hydroxylated α-Al₂O₃(1-102) substrate with 4.1 × 10¹⁴ terminal and 4.1 × 10¹⁴ bridging OH groups per cm², surface Al atom (bonded to 5 O, and to S of the adsorbate; 1.5 Å below the adsorbate-free surface's top heavy atom) beside reacted EtSH (split into C2H5S (on Al) and H (on O)), adsorbate coverage of 0.82 per nm² by r²SCAN ΔSCF on r²SCAN+rVV10 geometries (remark: its lab check passed, but had no case like this; its calibration, in a metal, may not carry over; other products may be lower) => core-level Al 2p3/2 binding energy (from the vacuum level of the adsorbate-free surface, calibrated to one measured line) 78.97 eV
pristine Al(111), surface Al atom (bonded to 9 Al, and to W of the adsorbate; 0.1 Å below the adsorbate-free surface's top heavy atom) beside intact adsorbed WCl5, adsorbate coverage of 0.91 per nm² by RPBE ΔSCF on r²SCAN+rVV10 geometries (remark: its lab check passed, but had no case like this; may be in another magnetic state) => core-level Al 2p3/2 binding energy (from the Fermi level, calibrated to one measured line) 72.16 eV, core-level Al 2p3/2 binding-energy shift (relative to the substrate's own line) -0.48 eV